formula; space group; system; theory; nearest I–Ti separation [angstrom]; nearest I–N separation [angstrom]; distance from I to the nearest ideal Ti lattice site (vacant) [angstrom]; separation between the iodine atom and the closest vacant nitrogen lattice site [angstrom]
Ti2N; P42/mnm; one I atom captured by the N monovacancy, I next to 8 Ti and 3 N, host Ti displaced off the lattice sites; r2SCAN; 2.41; 2.76; 1.71; 2.2